Calculations on a (110)-cut slab of AgSc (≈7 Å thick, Sc → Mg substitution at the outermost Sc sites) with PBE yield a density of states N(E) averaged over approximately EF ± 0.2 eV of 0.661 states/eV per atom. With RPBE, we obtain for Al (001) (film 12.1 angstroms in thickness) a surface energy of 0.9 J m-2. Experimentally, Al (Fm-3m) has a mean surface energy of 0.98 J/m² (crystal-vapor). With PET-OMat-S (machine-learned potential), we obtain for PdNi in R-3m a cell volume per atom of 13 Å3/atom. With r2SCAN, we obtain for the (010) surface of TaNb5P6 in Imm2 (5.0 Å film) a theoretical energy band gap of 0.0 eV. With MACE-MPA-0 (machine-learned potential), we obtain for NaAgO2 (100) in C2/m (film 5.6 angstroms in thickness) a surface energy of 0.2 J m-2. Calculations on Ba2Sr2Hf3ZrO12 in P4mm with PBEsol yield a heat of formation of -3.5 eV per atom. Calculations on a neutral C-site vacancy (VC) in LiCH3S3 in Pna2_1 (64-atom host supercell, chemical potentials taken from the elemental phases) with PET-OMat-S+D3(BJ) (machine-learned potential) yield an E_f of -0.4 eV. Calculations on a neutral O-site vacancy (VO) in Na2SeO4 in Fddd (28-atom host supercell, chemical potentials taken from the elemental phases) with LDA (remark: doubtful: it includes the strain energy of another functional's geometry) yield an E_f of 1.7 eV. With r2SCAN, we obtain for PbGe3 in Cmcm a cell volume per atom of 27 Å3/atom. With PBE, we obtain for the (010) surface of SnGeO4 in P21/c (9.3 Å film) an IP of 8.0 eV. Calculations on a neutral P-site vacancy (VP) (site 3 of 6) in GaAl5P6 in P1 (48-site supercell) with PBEsol yield a mean outward relaxation of the nearest neighbours around the defect of -0.233 angstrom and a maximum atomic displacement in the host lattice of 0.346 angstrom. With PBEsol, we obtain for VTaO4 in I41md a density of states N(E) averaged over approximately EF ± 0.4 eV of 0.357 states/eV per atom, a spin polarization ratio near the Fermi energy of 94.02 % and a maximum spin magnetic moment on a single atom of 1.693 μB. With PBE, we obtain for Ag at the Zn position (AgZn) (site 5 of 5) in Mg2Zn5O7 in R3m (site fraction 1/15) (remark: doubtful: the moment doesn't fit the electron count, so bands are partly filled on this k-mesh) a M_tot per cell of 0.748 μB and a maximum spin magnetic moment on a single atom of 0.191 μB. With vdW-DF-cx, we obtain for Ta2Se4S in Cm a cell volume per atom of 22 Å3/atom. With PBE+D3, we obtain for a free-standing 2D crystal of Sb2Se3 an electron affinity χ of 4.7 eV. With LDA, we obtain for MoGeSi (110) in I4mm (film 6.9 angstroms in thickness) a density of states N(E) averaged over approximately EF ± 0.2 eV of 0.704 states/eV per atom.